At the r2SCAN level, trigonal BiCs$_4$SbCl$_{12}$ [P$\bar{3}$m1] shows a calculated min. direct gap of 0.849 eV.
According to r2SCAN, orthorhombic Li$_3$SbTe$_4$ [Amm2] has a mean density of states in a window of roughly ±0.4 eV centred on E$_F$ of 0.213 states/eV per atom.